DFT results

| formula | case | functional | remark | energy relative to the preferred form with site symmetry 3m [eV] | mean nearest-neighbor distance of Pb [Å] | shortest nearest-neighbor distance of Pb [Å] | longest nearest-neighbor distance of Pb [Å] | displacement of Pb from the lattice site [Å] |
|---|---|---|---|---|---|---|---|---|
| 4H-SiC (P63mc) with Pb on 1.56% of the C sites (7.6×10²⁰ cm⁻³) | periodic array of neutral dopants, site beside 4 Si (hexagonal), at the undoped r2SCAN lattice, a competing form, moved to the site beside 4 Si (quasi-cubic), site symmetry 3m | DFT (r2SCAN) | not checked against measurements | 0.08 | 2.303 | 2.298 | 2.305 | 0.05 |